Simulation summary

Q: What does PBE+D3(BJ) give for a neutral Sb vacancy defect (Vac(Sb)) in a sheet of SnBiSbS4 (supercell size: 28 atoms)?
A: The calculated widest gap near the Fermi level is 0.370 eV and the calculated gap between filled and empty levels is 0.000 eV.

Measurements on InGaO3 (β-Ga2O3 type, C2/m) find a band gap of 3.3 eV (approximate).
Task: estimate the PBE0@PBE result for rhombohedral InGaO3 [R32].
Answer: calculated widest gap near the Fermi level 3.988 eV and calculated gap between filled and empty levels 3.988 eV